Computed values

Bi2Te2SeS (P-1, no. 2) (at the lattice parameters of Sb2Te2SeS) was studied in r2SCAN (remark: without LO-TO splitting), where its highest phonon wavenumber at q = 0 (without LO–TO splitting) equals 307 cm-1. MnSr2O3 (Immm, no. 71) was studied in HSE06 (remark: without LO-TO splitting), where its highest phonon wavenumber at q = 0 (without LO–TO splitting) equals 526 cm-1. Within r2SCAN, Pt2B (P63/mmc, no. 194) ([0001]–[11-20] shear strain: +2.25%) (remark: without LO-TO splitting) is found to have a highest phonon wavenumber at q = 0 (without LO–TO splitting) of 521 cm-1. Within LDA, rock-salt TaC (Fm-3m) (-1.5% biaxial strain in the (110) plane) (remark: without LO-TO splitting) is found to have a highest phonon wavenumber at q = 0 (without LO–TO splitting) of 626 cm-1. AgMgSbO4 (I-4) was studied in r2SCAN (remark: without LO-TO splitting), where its highest phonon wavenumber at q = 0 (without LO–TO splitting) equals 766 cm-1. Within PBEsol, In5PAsSb3 (Imm2, no. 44) (remark: without LO-TO splitting) is found to have a highest phonon wavenumber at q = 0 (without LO–TO splitting) of 276 cm-1. HgZnTe2 (I-42d) (at 4.5 GPa) was studied in N12 (remark: without LO-TO splitting), where its highest phonon wavenumber at q = 0 (without LO–TO splitting) equals 211 cm-1. Within HSE06, Ga3In3Lu2N8 (P3m1, no. 156) (remark: without LO-TO splitting) is found to have a highest phonon wavenumber at q = 0 (without LO–TO splitting) of 716 cm-1.